First-principles data

At the HSE06+D3 level, K5SbSe4 [Cmc21] shows a mean atomic volume of 32.7 Å3/atom.
According to r²SCAN+rVV10, Mg2Hg2TeSe3 [C2] has a mean atomic volume of 28.9 Å3/atom.
According to r2SCAN, Bi1 Ge15 Ni16 [No. 6] has a crystallographic density Dx of 8.47 g/cm³, a formation energy ΔEcp relative to the most competing phases of 40 meV/atom, an atomisation energy per atom of 4.43 eV atom⁻¹ and a DOS at the Fermi level of 0.35 per eV per atom.
According to r²SCANh, P32 Si7 Sn8 Ti1 Zn16 [No. 81] has a calculated VBM–CBM gap of 1.69 eV.
At the r²SCAN+rVV10 level, Hg2Al4GeSiAs8 [C2] shows a formation enthalpy of -0.30 eV atom⁻¹.
At the r2SCAN level, Co2 Mg5 N14 Ti7 [No. 12] shows a mean atomic volume of 9.6 Å3/atom.
At the the study of adsorption in HSE06+D4 (starting from r²SCAN's structures) level, the (001) surface of Ca4 Hf3 O10 [No. 61] (slab: large) shows an E_ads of OH (HSE06+D4) of 1.31 eV.
At the r²SCAN+U+rVV10 level, Ag1 Ba6 Ca2 La6 O36 W6 [No. 2] shows a K0 of 108 GPa.